Pb4SnTe5 (Immm) | PET-OMAD-S (machine-learned potential) | shear modulus (Hill average): 20.59 GPa | Young's modulus (Hill average): 52.78 GPa | Poisson's ratio (Hill average): 0.282 | longitudinal speed of sound in a polycrystal: 2.913 km/s | transverse speed of sound in a polycrystal: 1.606 km/s | elastic Debye temperature: 166.2 K
Ga2 S1 Te3 Tl2 (P3m1, No. 156) | DFT-LDA | shear modulus (Hill average): 14.72 GPa | Young's modulus (Hill average): 37.82 GPa | elastic constant C11: 64.42 GPa | elastic constant C12: 20.90 GPa | elastic constant C13: 14.16 GPa | elastic constant C33: 43.16 GPa